Computed values

At the ωB97X-D3(BJ) level, gaseous SnMe3Cl⁻ (doublet, anion of: chlorotrimethyltin) shows a ∠(C–Sn–Cl)_max of 163 degrees. According to ωB97X-D3(BJ), gaseous SnMe3Cl⁺ (doublet, cation of: chlorotrimethyltin) has a ∠(C–Sn–Cl)_max of 112 degrees.